Crystal; Symmetry; System; Theory; Remark; Result
LaF2I; R-3m; -; PET-OMAD-S+D3(BJ) (machine-learned potential); -; atomic volume 20.6 Å3/atom
cinnabar CdTe; P3121; +2.4% shear strain between [11-20] and [0001]; GGA-PBEsol; -; "median optical excitation energy 3.198 eV; strain energy 1.051 meV atom⁻¹; shearing stress 0.475 GPa"
Ta2Mn4GeSi; P4/mmm; -; PBEsol+SOC; -; net magnetic moment μ 0.09 μ_B/atom
Sn2WSe4Te2; P3m1; -; PET-OMAD-S (machine-learned potential); doubtful: it includes the strain energy of another functional's geometry; enthalpy of formation -0.09 eV per atom
CaB4O7; Cmcm; +1.2% (001) biaxial strain; HSE06+BSE; -; "binding energy of the lowest Q = 0 exciton 1.034 eV; index of refraction at 589 nm (excitons included) 1.779"
B6NP4As; P3m1; pressurized to 10 GPa; r²SCAN; -; calculated energy band gap 0.55 eV
CdAl2SiO6; R3; -; r²SCAN; -; "ρ 5.118 g/cm^3; mean distance to the closest neighbouring atom 1.851 angstrom; length of lattice vector a 4.981 angstrom; c 26.32 angstrom"
SrAu3Pb; P4/nmm; -; GGA-PBEsol; -; incompressibility 67 GPa